| crystal | symmetry | system | functional | calculated band gap [eV] |
|---|---|---|---|---|
| BaPb2Te3 | P-3m1 | +1% biaxial strain in the (0001) plane | HSE06 | 1.77 |